- Hf2Sc4CuAu (space group Pmmm), +3% shear strain between [010] and [001]: r²SCAN average nearest-neighbor distance 2.929 Å, shortest Au–neighbor distance in the first coordination shell 2.869 Å, maximum distance from Au to its first-shell neighbors 3.204 Å
- Mo₃VSe₄Te₄ (space group No. 6), -4.5% uniaxial strain along [010], other dimensions held: r2SCAN+rVV10 average nearest-neighbor distance 2.560 Å, shortest Te–neighbor distance in the first coordination shell 2.676 Å, maximum distance from Te to its first-shell neighbors 2.731 Å